Computed values

| Formula | Space group | Method | L* value | CIELAB a* | CIELAB b* | CIELAB chroma C* |
|---|---|---|---|---|---|---|
| Ca2Au3Ga | Cm | DFT-r2SCAN | 77 | 3 | -5 | 6 |
| tetragonal La2Rh4P3 | I-4m2, No. 119 | DFT-r2SCAN | 73 | 0.00 | -2 | 2 |
| Zr4ZnC2S | P-6m2 | DFT-r2SCAN | 69 | 4 | -2 | 5 |
| orthorhombic ordered RuI2.5Br0.5 | Amm2, No. 38 | r2SCAN+rVV10 | 64 | -4 | 5 | 6 |
| orthorhombic Y5Si2Bi2 | Cmce, No. 64 | r2SCAN+rVV10 | 72 | 0.00 | 7 | 7 |
| monoclinic La2Au | C2/m, No. 12 | DFT-r2SCAN | 87 | -2 | 5 | 5 |
| tetragonal Ti4Co4Ge7 | I4/mmm, No. 139 | DFT-r2SCAN | 74 | -1 | 2 | 2 |
| rhombohedral Sc16O15 | R-3m, No. 166 | DFT-r2SCAN | 92 | 1 | 7 | 7 |
| tetragonal Na2MgCrH6 | P4/mmm, No. 123 | DFT-r2SCAN | 29 | 10 | -5 | 11 |
| tetragonal Ta3Si2 | P4/mbm, No. 127 | DFT-r2SCAN | 79 | -1 | 6 | 6 |
| La6InGa5 | Immm | DFT-r2SCAN | 84 | -4 | 1 | 5 |
| monoclinic In5Ga2Sn5 | C2/m, No. 12 | DFT-r2SCAN | 95 | 0.00 | 0.00 | 0.00 |
| YPtAgAu | F-43m | DFT-r2SCAN | 79 | 14 | 11 | 18 |
| tetragonal MgWRh6 | P4/mmm, No. 123 | DFT-r2SCAN | 86 | 2 | -1 | 2 |
| monoclinic LaNiAu | C2/m, No. 12 | DFT-r2SCAN | 78 | 1 | 4 | 4 |
| rhombohedral Sc2PTe | R-3m, No. 166 | DFT-r2SCAN | 64 | 3 | 1 | 3 |
| orthorhombic TiFeCoNi | Pmmm, No. 47 | DFT-r2SCAN | 84 | -3 | 3 | 4 |
| cubic U4Tc7Si6 | Im-3m, No. 229 | DFT-r2SCAN | 81 | -1 | 3 | 3 |
| Y4PdZn2Al | R-3m | DFT-r2SCAN | 74 | 1 | 0.00 | 1 |
| tetragonal VCr4Al | P4/mmm, No. 123 | DFT-r2SCAN | 77 | 1 | -2 | 2 |
| orthorhombic Sc6MgPd5 | Immm, No. 71 | DFT-r2SCAN | 70 | 7 | 14 | 15 |
| C49 HfSi2 | Cmcm, No. 63 | DFT-r2SCAN | 78 | -1 | 1 | 1 |
| Sc3Ga2Al | P4/mmm | DFT-r2SCAN | 81 | 0.00 | 2 | 2 |
| hexagonal SrPtIn | P-62m, No. 189 | DFT-r2SCAN | 79 | -4 | 14 | 14 |
| monoclinic SrCa2LaS4 | P2/m, No. 10 | DFT-r2SCAN | 33 | 0.00 | -12 | 12 |
| orthorhombic V4C2P | Cmcm, No. 63 | DFT-r2SCAN | 78 | 2 | 3 | 3 |
| orthorhombic Sc6PtZn5 | Cmmm, No. 65 | DFT-r2SCAN | 74 | 0.00 | 5 | 5 |
| orthorhombic CoNi | Pmma, No. 51 | DFT-r2SCAN | 87 | -1 | 2 | 2 |
| tetragonal Sc5Ni2Ir | I4/mcm, No. 140 | DFT-r2SCAN | 75 | 2 | 2 | 3 |
| monoclinic Sc6C2OS3 | C2/m, No. 12 | DFT-r2SCAN | 59 | -11 | -5 | 12 |
| hexagonal La3IrPt2Zn3 | P-62m, No. 189 | DFT-r2SCAN | 74 | 12 | 4 | 12 |
| tetragonal BaRu4Si4 | P42/n, No. 86 | DFT-r2SCAN | 73 | 0.00 | 4 | 4 |